{"compound": "Nb₂WMo₆", "space_group": "C2/m", "method": "BEEF-vdW", "computed band gap [eV]": 0.00}
{"compound": "CoPtGe4", "space_group": "R-3m", "system": "(11-20) surface, 8.1 Å film", "method": "BEEF-vdW", "work function [eV]": 4.94}
{"compound": "Pt₃Cu₂In", "space_group": "Cmmm", "system": "(010) surface, film thickness 18.1 Å", "method": "BEEF-vdW", "remark": "doubtful: it includes the strain energy of another functional's geometry", "surface energy [J/m²]": 1.24}
{"compound": "CoPt₄Ni", "space_group": "P4/mmm", "method": "PET-OMat-S (machine-learned potential)", "elastic constant C44 [GPa]": 96.77, "Poisson's ratio (Hill average)": 0.323, "longitudinal speed of sound in a polycrystal [km/s]": 4.258, "transverse speed of sound in a polycrystal [km/s]": 2.179, "elastic Debye temperature [K]": 300.7}
{"compound": "CdHgAs₄", "space_group": "F222", "method": "r2SCAN", "density [g/cm³]": 6.583, "mean distance to the nearest neighbour [Å]": 2.536, "mean distance from Cd to its 4 nearest neighbours [Å]": 2.736, "mean distance from Hg to its 4 nearest neighbours [Å]": 2.740}
{"compound": "KCuH₂", "space_group": "C2/m", "system": "neutral V_{H} center (site 1 of 2), 32-atom simulation cell, with respect to the elemental phases", "method": "rMS-RPBEl", "remark": "doubtful: it includes the strain energy of another functional's geometry", "formation energy [eV]": 1.22}
{"compound": "Mg₃SnSTe₂Se", "space_group": "Cm", "method": "OFR2", "remark": "doubtful: it includes the strain energy of another functional's geometry", "energy of mixing from Mg3SnSSe3 and Mg3SnSTe3 in the Cm structure [meV/atom]": 17.53}
{"compound": "SrSn₂Te₃", "space_group": "Immm", "system": "(010) surface, film thickness 9.6 Å", "method": "PBEsol", "surface energy [J/m²]": 0.30}
{"compound": "FeAs₄", "space_group": "C2/m", "system": "(010) surface, film thickness 11.2 Å", "method": "HSE06", "computed band gap [eV]": 0.46}
{"compound": "MoB", "system": "(100) film, about 8 Å thick, with Fe for the outermost Mo", "method": "PBEsol", "density of states within about 0.2 eV of the Fermi level [states/eV per atom]": 0.496, "spin polarisation near the Fermi level [%]": -31.30, "largest spin moment on one atom [μB]": 1.841}
{"compound": "ScHfZr₂", "space_group": "Pnma", "system": "(001) surface, film thickness 12.8 Å", "method": "r²SCAN+SOC", "work function [eV]": 3.18}
{"compound": "Fe6GaSi", "space_group": "P4/mmm", "system": "In substituting for Ga, 1 in 4", "method": "PBEsol", "density of states within about 0.4 eV of the Fermi level [states/eV per atom]": 0.928, "spin polarisation near the Fermi level [%]": -7.05, "net spin moment of the cell [μB]": 43.21, "largest spin moment on one atom [μB]": 2.575}
{"compound": "Pb4Sn4Te5Se3", "space_group": "Cm", "method": "SOGGA11", "electron effective mass [electron masses]": 0.20}
{"compound": "WAs2 (tungsten diarsenide)", "space_group": "C2/m", "system": "bromine-for-arsenic substitution (6-fold site), doped with 8.33% bromine", "method": "r2SCAN", "lattice constant a [Å]": 9.318, "lattice constant b [Å]": 3.410, "lattice constant c [Å]": 7.715, "mean distance from the doped site to its 6 nearest neighbours [Å]": 2.845, "change in volume per atom [%]": 3.762}
{"compound": "Ti₄VMo", "space_group": "Amm2", "method": "HSE06", "computed band gap [eV]": 0.00}
{"compound": "CsKNiCl₅", "space_group": "Imm2", "method": "r2SCAN", "electron effective mass [electron masses]": 2.69}
{"compound": "BaZn3P3", "space_group": "Pm-3n", "system": "Cd substituting for Zn, 1 in 12", "method": "r2SCAN", "substitution energy [eV]": 0.61}
{"compound": "SnZn₂HgS₄", "space_group": "P4̄2m", "method": "PBEsol", "formation energy [eV per atom]": -0.43}
{"compound": "ScPtNiGa", "space_group": "P6₃mc", "system": "(101̄0) surface, film thickness 10.8 Å", "method": "MACE-MPA-0 (machine-learned potential)", "surface energy [J/m²]": 1.77}
{"compound": "K₂NaZnF₆", "space_group": "Fm3̄m", "method": "r2SCAN", "formation energy [eV per atom]": -2.63}
{"compound": "TiMoSi₂C₄", "space_group": "P3m1", "system": "neutral C_{Si} center (site 2 of 2), 32-atom simulation cell, with respect to the elemental phases", "method": "HSE06", "remark": "doubtful: it includes the strain energy of another functional's geometry", "formation energy [eV]": 4.66}
{"compound": "ZrTiN2", "space_group": "P-3m1", "system": "(10-10) surface, 3.6 Å film", "method": "HSE06", "remark": "doubtful: it includes the strain energy of another functional's geometry", "surface energy [J/m²]": 2.68}
{"compound": "Ta2VO6", "space_group": "P42/mnm", "method": "HSE06", "remark": "not the ground state", "lattice constant a [Å]": 4.777, "lattice constant c [Å]": 9.136, "expt.": "a = 4.758, c = 9.159 Å (trirutile)"}
{"compound": "SrCa4S5", "space_group": "C2/m", "system": "neutral Li interstitial, 30-atom cell", "method": "HSE06", "computed widest gap near the Fermi level [eV]": 3.416, "computed gap between filled and empty levels [eV]": 0.000}
{"compound": "2H-MoS₂", "space_group": "P6₃/mmc", "system": "Br_{S} center, 1 out of 16", "method": "HSE06+D3(BJ)", "computed widest gap near the Fermi level [eV]": 0.912, "computed gap between filled and empty levels [eV]": 0.000}
{"compound": "Ta₄Pt₅Zn", "space_group": "P4/mmm", "system": "(101) surface, film thickness 8.3 Å", "method": "HSE06", "work function [eV]": 4.49}
{"compound": "Ti₂Pt₃Cu₃", "space_group": "R32", "system": "(101̄0) surface, film thickness 10.1 Å", "method": "r²SCAN+rVV10", "work function [eV]": 4.51}
{"compound": "ZrSnTe4", "space_group": "Cmc21", "system": "sheet, 2 layers", "method": "r²SCAN+D3(BJ)", "mean distance to the nearest neighbour [Å]": 2.830, "height between the outermost atoms [Å]": 15.83, "mean spacing of the layers [Å]": 8.255}
{"compound": "tetragonal SrMoO₄", "system": "Mg_{Mo} center, 1 out of 4", "method": "r2SCAN", "net spin moment of the cell [μB]": 4, "largest spin moment on one atom [μB]": 0.727}
{"compound": "Sc₅MnCu₄", "space_group": "P4/mmm", "method": "r2SCAN", "remark": "doubtful", "lowest optical phonon at the zone centre (negative if imaginary) [cm⁻¹]": 62.71}
{"compound": "TiWMoAl9", "space_group": "Fmm2", "system": "Si substituting for Al (next to 8 Al, 1 Mo, 1 Ti and 2 W), 1 in 27", "method": "GAM", "density of states within about 0.4 eV of the Fermi level [states/eV per atom]": 0.403}
{"compound": "Li₅PS", "space_group": "P4/mmm", "system": "Ge_{P} center, 1 out of 8", "method": "PBEsol", "remark": "doubtful", "net spin moment of the cell [μB]": 0.256, "largest spin moment on one atom [μB]": 0.057}